Formula	Method	Remark	Result
isolated W adatom on Ru(0001) whose top layer contains Co at a fraction of 1/4	RPBE	not checked against measurements; the added element's arrangement is assumed	lowest hopping diffusion barrier 0.731 eV
a single Pd adatom on one layer of pseudomorphic Pd on Cu(111)	RPBE	not checked against measurements; the adatom is metastable, as it's lower once it enters or rearranges the surface; the added element's arrangement is assumed	lowest hopping diffusion barrier 0.056 eV
O monomer on Ta(110)	RPBE	the same calculation in r2SCAN+rVV10 missed its lab check on barriers	lowest hopping diffusion barrier 0.449 eV
a single Co adatom on Mo(110) with Sn in a quarter of its top layer	DFT (PBEsol)	not checked against measurements; the added element's arrangement is assumed	lowest hopping diffusion barrier 1.099 eV
single W adatom on a pseudomorphic Ag monolayer on W(110)	RPBE	not checked against measurements; the clean slab's structure differs between functionals; the added element's arrangement is assumed	lowest hopping diffusion barrier 0.257 eV; activation barrier for atomic exchange between the adatom and the surface layer 0.382 eV
isolated Cu adatom on Co(0001) whose top layer contains Mn at a fraction of 1/4	r²SCAN+rVV10	not checked against measurements; the added element's arrangement is assumed	lowest hopping diffusion barrier 0.516 eV